Computed values

| formula | space group | case | theory | remark | result |
|---|---|---|---|---|---|
| Rb2UO4 (rubidium uranium oxide) | I4/mmm | - | DFT (r2SCAN) | - | total (electronic + ionic) dielectric constant 11 |
| ZnMnGa4S8 (zinc manganese gallium sulfide) | C2 | - | r2SCAN and HSE06 | - | ε_inf 5.21; ionic contribution to the dielectric constant 3.03; index of refraction 2.28; optical birefringence 0.018; sub-bandgap reflectance 0.153; electronic polarizability volume 41.8 Å³ per formula unit |
| NaCl-type PrBi | - | - | hybrid DFT (HSE06) | - | undoped Seebeck coefficient at 300 K -4 μV/K; undoped Seebeck coefficient at 600 K -7 μV/K; undoped Seebeck coefficient at 900 K -10 μV/K |
| BaSr2ZrO5 (barium strontium zirconium oxide) | Immm | - | DFT (r2SCAN) | has imaginary modes; without LO-TO splitting | ω_max(Γ) 613 cm-1 |
| CrP2O8 | C2/c | - | DFT (r2SCAN) | - | phonon contribution to the Helmholtz free energy (T = 50 K) 96 meV per atom; phonon contribution to the Helmholtz free energy (T = 100 K) 95 meV per atom; phonon contribution to the Helmholtz free energy (T = 200 K) 89 meV per atom; phonon contribution to the Helmholtz free energy (T = 298 K) 77 meV per atom; phonon contribution to the Helmholtz free energy (T = 600 K) 10 meV per atom; phonon contribution to the Helmholtz free energy (T = 1000 K) -130 meV per atom |
| ordered Mg0.25Hg0.75Se | P-43m | - | HSE06 + SOC | - | electrical conductivity per relaxation time σ/τ of the undoped material at 600 K 0.0079 ×10¹⁸ per Ω m s; electrical conductivity per relaxation time σ/τ of the undoped material at 900 K 0.11 ×10¹⁸ per Ω m s |
| MgMo2O7 | P21/c | - | DFT (r2SCAN) | - | mean phonon frequency ⟨ω⟩ for Mg atoms 315 cm-1; mean phonon frequency ⟨ω⟩ for Mo atoms 294 cm-1; mean phonon frequency ⟨ω⟩ for O atoms 440 cm-1 |
| Dy2ZnS4 (dysprosium zinc sulfide) | Pnma | - | DFT (r2SCAN) | - | total (electronic + ionic) dielectric constant 14 |
| AmI2 (americium iodide) | P21/c | - | r2SCAN+rVV10 | - | phonon contribution to the Helmholtz free energy (T = 50 K) 10 meV per atom; phonon contribution to the Helmholtz free energy (T = 100 K) -1 meV per atom; phonon contribution to the Helmholtz free energy (T = 200 K) -40 meV per atom; phonon contribution to the Helmholtz free energy (T = 298 K) -91 meV per atom; phonon contribution to the Helmholtz free energy (T = 600 K) -292 meV per atom; phonon contribution to the Helmholtz free energy (T = 1000 K) -619 meV per atom |
| ErMoO4F | P21/c | - | DFT (r2SCAN) | - | rms displacement u_rms of O along [100] at T = 298 K 0.104 Å; b-axis RMS displacement of O at 298 K 0.101 Å; O c-axis RMS displacement at 298 K 0.101 Å; rms displacement u_rms of F along [100] at T = 298 K 0.105 Å; b-axis RMS displacement of F at 298 K 0.097 Å; F c-axis RMS displacement at 298 K 0.092 Å |
| CaC2O4 | Pmna | electrons | r2SCAN + SOC | - | (PF/τ)_max (300 K) 11 ×10¹⁰ W/(m K² s); (PF/τ)_max (600 K) 13 ×10¹⁰ W/(m K² s); (PF/τ)_max (900 K) 12 ×10¹⁰ W/(m K² s) |
| AlGeTe3 | P-31m | - | HSE06 + SOC | - | undoped thermopower S at 900 K with relaxation time inversely proportional to the DOS 125 μV/K |